First-principles data

Within GGA-PBEsol, K3NaTeSeO8 (P3m1, no. 156) (remark: doubtful: the cell and its end members may not have kept one structure) is found to have an energy of mixing from K3NaSe2O8 and K3NaTe2O8 in the P-3m1 structure of 5.430 meV/atom.